DFT results

Q: What does HSE06 on r²SCAN geometries give for the 12 Zn atoms in amorphous gallium-zinc oxide (5:1 Ga:Zn) (defect-free, quenched sample 4) (remark: such values missed their lab check; a learned potential made the glass)?
A: The mean absolute C_Q(⁶⁷Zn) (all sites) is 23.9 MHz, the average absolute nuclear quadrupole coupling constant (C_Q) of ⁶⁷Zn for the 8 sites with 4-fold oxygen coordination is 25.0 MHz and the average absolute nuclear quadrupole coupling constant (C_Q) of ⁶⁷Zn for the 3 sites with 5-fold oxygen coordination is 12.4 MHz.

Q: What does r2SCAN meta-GGA give for the 12 Zn atoms in amorphous indium-zinc oxide (5:1 In:Zn) (defect-free, quenched sample 5) (remark: such values missed their lab check; a learned potential made the glass)?
A: The mean absolute C_Q(⁶⁷Zn) (all sites) is 19.4 MHz, the average absolute nuclear quadrupole coupling constant (C_Q) of ⁶⁷Zn for the 9 sites with 4-fold oxygen coordination is 20.9 MHz and the average absolute nuclear quadrupole coupling constant (C_Q) of ⁶⁷Zn for the 3 sites with 5-fold oxygen coordination is 15.1 MHz.

Task: estimate the HSE06 on r²SCAN geometries result for the 36 Zn atoms in amorphous gallium-zinc oxide (1:1 Ga:Zn) (defect-free, quenched sample 8) (remark: such values missed their lab check; a learned potential made the glass).
Answer: mean absolute C_Q(⁶⁷Zn) (all sites) 21.7 MHz, average absolute nuclear quadrupole coupling constant (C_Q) of ⁶⁷Zn for the 29 sites with 4-fold oxygen coordination 21.8 MHz and average absolute nuclear quadrupole coupling constant (C_Q) of ⁶⁷Zn for the 7 sites with 5-fold oxygen coordination 21.4 MHz